Computed values

Within transition-state theory on HSE06-D3(BJ)//r2SCAN+rVV10, the reaction O-H* + MoCl5 → O-MoCl4* + HCl at a full inhibitor layer of acetylacetone (enol) (bound by Hacac + OH* → C5H7O2* + H2O; 3.6 per nm²), less one molecule per cell, on amorphous Al<sub>2</sub>O<sub>3</sub> surface with an OH density of 7.2 nm⁻² (1.11 nm² periodic slab, gas held at 10 Pa) (remark: not checked against measurements; a product has no bond to the surface, and might desorb; a surface atom is drawn up, over an unknown barrier; from a constrained structure, not a true saddle; one patch of a glass that a learned potential made; the slab has a lower form; the top may be a constrained point on the way into the layer; with estimated vibrations) is found to have a log10(r<sub>net</sub> / s⁻¹) per site at 250 °C, competing reactions neglected of 2.5, a log10(r<sub>net</sub> / s⁻¹) per site at 400 °C, competing reactions neglected of 1.8 and a log10(r<sub>net</sub> / s⁻¹) per site at 550 °C, competing reactions neglected of 1.3.

The reaction C8H18O3P* + H2O → OctPO3H2 + OH* at a full inhibitor layer of octylphosphonic acid (bound by OctPO3H2 + OH* → PC8H17O3* + H* + H2O; 5.0 per nm²) on amorphous HfO<sub>2</sub> surface with an OH density of 6.7 nm⁻² (1.19 nm² periodic slab, gas held at 10 Pa) was studied in transition-state theory on optB88-vdW//r2SCAN+rVV10 (remark: r2SCAN+rVV10 missed its lab check on layers' densities and losses; a higher saddle may lie on the way; an unconfirmed saddle; one patch of a glass that a learned potential made; other bonds change too; the loss may only thin the layer; the top comes before the co-reactant splits; with estimated vibrations), where its log10(r<sub>net</sub> / s⁻¹) per site at 150 °C, competing reactions neglected equals -13.1, its log10(r<sub>net</sub> / s⁻¹) per site at 250 °C, competing reactions neglected equals -8.7, its log10(r<sub>net</sub> / s⁻¹) per site at 350 °C, competing reactions neglected equals -5.8 and its log10(r<sub>net</sub> / s⁻¹) per site at 450 °C, competing reactions neglected equals -3.7.

Within transition-state theory on HSE06-D3(BJ)//r2SCAN+rVV10, the reaction [C4H10O2Si]H* + Ru(EtCp)2 → [C4H10O2Si]Ru(EtCp)* + EtCpH (Ru(EtCp)2 = bis(ethylcyclopentadienyl)ruthenium) at a full inhibitor layer of butyltrihydroxysilane (bound by Si(nBu)(OH)3 + H* → SiC4H11O2* + H2O; 2.8 per nm²) on amorphous SiO<sub>2</sub> surface with an OH density of 4.1 nm⁻² (1.45 nm² periodic slab, gas held at 10 Pa) (remark: not checked against measurements; one patch of a glass that a learned potential made; the slab has a lower form; with estimated vibrations) is found to have a log10(r<sub>net</sub> / s⁻¹) per site at 150 °C, competing reactions neglected of -19.6 and a log10(r<sub>net</sub> / s⁻¹) per site at 250 °C, competing reactions neglected of -16.5.

The reaction MoCl5 → MoCl4* + Cl* at a full inhibitor layer of (dimethylamino)trimethylsilane (bound by SiMe3(NMe2) → SiC3H9* + C2H6N*; 1.2 per nm²) on (110) face of tungsten with a half monolayer of atomic oxygen adsorbed in threefold hollow positions (2×1 periodicity) (1.70 nm² periodic slab, gas held at 10 Pa) was studied in transition-state theory on optB88-vdW//r2SCAN+rVV10 (remark: not checked against measurements; its electronic state is in doubt; the product can fall back, so it assumes a further step that takes 1 s; with estimated vibrations), where its log10(r<sub>net</sub> / s⁻¹) per site at 250 °C, competing reactions neglected equals 4.1, its log10(r<sub>net</sub> / s⁻¹) per site at 400 °C, competing reactions neglected equals 2.0 and its log10(r<sub>net</sub> / s⁻¹) per site at 550 °C, competing reactions neglected equals -0.9.

Within transition-state theory on r2SCAN+rVV10, the reaction Ru(EtCp)(dmpd) → C14H19Ru* + H* (by C-H scission; Ru(EtCp)(dmpd) = (2,4-dimethylpentadienyl)(ethylcyclopentadienyl)ruthenium) on pristine Mo(110) (1.12 nm² periodic slab, gas held at 10 Pa) (remark: this method missed its lab check on sticking probabilities; a lower path may exist; assumes that the H is carried off; crowded by its periodic images; the adsorbed molecule has a nearly broken bond) is found to have a log10(r<sub>net</sub> / s⁻¹) per site at 150 °C, competing reactions neglected of 4.1, a log10(r<sub>net</sub> / s⁻¹) per site at 250 °C, competing reactions neglected of 4.1, a log10(r<sub>net</sub> / s⁻¹) per site at 350 °C, competing reactions neglected of 4.1 and a log10(r<sub>net</sub> / s⁻¹) per site at 450 °C, competing reactions neglected of 4.1.

The reaction GeCl4 → GeCl3* + Cl* (opening one of the surface's Si-Si bonds) on Si(110) slab with one H adsorbed on each Si atom of the top layer (1.25 nm² periodic slab, gas held at 10 Pa) was studied in transition-state theory on HSE06-D3(BJ)//r2SCAN+rVV10 (remark: r2SCAN+rVV10 missed its lab check on sticking probabilities; a lower path may exist; a structure isn't fully relaxed; with estimated vibrations), where its log10(r<sub>net</sub> / s⁻¹) per site at 150 °C, competing reactions neglected equals -33.7, its log10(r<sub>net</sub> / s⁻¹) per site at 250 °C, competing reactions neglected equals -27.2, its log10(r<sub>net</sub> / s⁻¹) per site at 350 °C, competing reactions neglected equals -22.8 and its log10(r<sub>net</sub> / s⁻¹) per site at 450 °C, competing reactions neglected equals -19.6.

Within transition-state theory on HSE06-D3(BJ)//r2SCAN+rVV10, the reaction O-H* + MoCl5 → O-MoCl4* + HCl at a full inhibitor layer of butanal (bound by butanal + H* → C4H9O*; 3.0 per nm²), less one molecule per cell, on hydroxylated monoclinic ZrO<sub>2</sub>(-111) with 4.5 bridging OH nm⁻² (1.33 nm² periodic slab, gas held at 10 Pa) (remark: not checked against measurements; with estimated vibrations) is found to have a log10(r<sub>net</sub> / s⁻¹) per site at 250 °C, competing reactions neglected of 4.1, a log10(r<sub>net</sub> / s⁻¹) per site at 400 °C, competing reactions neglected of 4.1 and a log10(r<sub>net</sub> / s⁻¹) per site at 550 °C, competing reactions neglected of 4.0.

Within transition-state theory on optB88-vdW//r2SCAN+rVV10, the reaction HfCl4 → HfCl3* + Cl* at a full inhibitor layer of imidazole (bound by imidazole → C3H3N2* + ½ H2; 6.1 per nm²), less one molecule per cell, on bare Cu(111) (1.48 nm² cell, gas at 10 Pa) (remark: not checked against measurements; the product can fall back, so it assumes a further step that takes 1 s; with estimated vibrations) is found to have a log10(r<sub>net</sub> / s⁻¹) per site at 150 °C, competing reactions neglected of -18.9, a log10(r<sub>net</sub> / s⁻¹) per site at 250 °C, competing reactions neglected of -17.6 and a log10(r<sub>net</sub> / s⁻¹) per site at 350 °C, competing reactions neglected of -16.7.